DFT results

BaIrSiO6 (P312), -2% uniaxial strain along [11-20] by PBEsol (remark: doubtful) -> lowest optical phonon at the zone centre (negative if imaginary) 80.82 cm⁻¹
orthorhombic SiS2, under uniaxial strain of +1.5% in the [100] direction by HSE06+D3 -> lowest optical phonon at the zone centre (negative if imaginary) 59.01 cm⁻¹